Q: What does PET-MAD-S 1.6 (machine-learned potential) give for PtPd2Al [Fmmm]?
A: The formation energy from the elements is -0.69 eV/atom.

Task: estimate the optPBE-vdW result for La4PSe3 [I4/mmm] (remark: doubtful: it includes the strain energy of another functional's geometry).
Answer: formation energy from the elements -1.98 eV/atom

Q: What does PET-OMat-S (machine-learned potential) give for L21 MgNi2Sb?
A: The formation energy from the elements is -0.23 eV/atom.

Q: What does r2SCAN meta-GGA give for NbVBr6 [Fm-3m]?
A: The formation energy from the elements is -1.04 eV/atom.

Task: estimate the r2SCAN meta-GGA result for Ti2FeIrCo2Al2 [P-4m2] (remark: doubtful).
Answer: formation energy from the elements -0.67 eV/atom

Q: What does DFT (PBEsol) give for the magnesium cadmium zinc telluride Mg2Cd2ZnTe5 [Cm]?
A: The formation energy from the elements is -0.55 eV/atom.

Q: What does DFT (PBEsol) give for the hafnium aluminum carbide HfAl2C2 [P3m1]?
A: The formation energy from the elements is -0.15 eV/atom.

Task: estimate the rev-vdW-DF2 result for AsSb [C2/m].
Answer: formation energy from the elements 0.01 eV/atom